Compound	Symmetry	Theory	Mean spin polarisation of a current that phonons alone scatter [%]	Largest spin polarisation along any direction of a current that phonons alone scatter [%]	Size of the mean spin polarisation of a current that phonons alone scatter [%]	Phonon-limited resistivity at 300 K along the best direction [μΩ cm]
orthorhombic TaMn2B4	Immm	PBEsol	40	57	40	11.01
Heusler Co2MnSn	-	PBEsol	75	75	75	8.07